Crystal	Symmetry	Case	experiment	Method	Remark	Result
Ga$_2$SbS$_4$	I4/m	biaxially strained by +2.4% in the (001) plane	-	optB86b-vdW	doubtful: a missing or small moment may come from starting with too little spin, or none	density of states within about 0.2 eV of the Fermi level 0.685 states/eV per atom
Cd$_8$S$_6$SeTe	R3m	-	-	HSE	-	calculated smallest direct gap 0.545 eV; hole mass (harmonic mean over directions) 0.334 m_e
Mg2ZnCd3Se3Te3	Cm	-	-	HISS	without LO-TO splitting	highest zone-center phonon frequency 247 cm-1
hcp Ir	P63/mmc	+2.4% biaxial strain in the (11-20) plane	unstrained Ir (phase not stated): band gap 0 eV (metallic, no gap)	HSE	-	calculated band gap 0.00 eV
BeHgCdTe$_3$	Imm2	-	-	SevenNet-0 (machine-learned potential)	-	volume 31.2 Å³/atom
NiCu$_2$Al$_3$	P$\bar{3}$m1	-	-	PET-OMat-S (machine-learned potential)	-	formation energy -0.36 eV/atom
CaMgK$_2$I$_6$	Pm	cell parameters taken from CaMgTl$_2$I$_6$	-	HISS	-	calculated smallest direct gap 4.373 eV
BiInO$_3$	Pna2$_1$	biaxially strained by +1.2% in the (001) plane	-	SevenNet-l3i5 (machine-learned potential)	-	energy relative to the unstrained cell 2.272 meV/atom; mean in-plane stress, positive in tension 2.087 GPa